Calculated properties

PBEsol run on Zr2Pt2GaSb (I-42d), under 2 GPa pressure finished: calculated E_gap = 1.11 eV
HSE06 run on SrAg4Hg (P-6m2) finished: calculated E_gap = 0.00 eV
HSE06 run on Y3SnSb4 (Pm-3m) finished: calculated E_gap = 0.00 eV
HSE06 run on Al3NP2 (P3m1) finished: calculated E_gap = 0.92 eV